compound; case; method; remark; RA_doped − RA_clean [fΩ m²]; area-specific resistance [fΩ m²]; mean probability of electron backscattering at the interface [%]; conductance per area from the Landauer formula [×10¹⁵ S/m²]
Si at the Σ11 (332)[1-10] symmetric tilt grain boundary in bcc Mo; substituting for Mo, 1.07 solute atoms per nm²; LAK + Landauer transport; "the same calculation in r2SCAN missed its lab check on pure metals' clean boundaries; may not be converged"; -0.072; 0.885; 50.6; 0.5718
Mo at a (10-13)[1-210] STGB in hcp Ru; substituting for Ru, 4.5 solute atoms per nm²; LAK + Landauer transport; "the same calculation in r2SCAN missed its lab check on pure metals' clean boundaries; may not be converged"; 0.084; 0.402; 41.5; 1.031
Ag at the Σ11 (113)[1-10] symmetric tilt grain boundary in fcc Cu; substituting for Cu, 1.18 solute atoms per nm²; LAK + Landauer transport; "the same calculation in r2SCAN missed its lab check on pure metals' clean boundaries; may not be converged"; 0.0036; 0.0706; 7.40; 1.048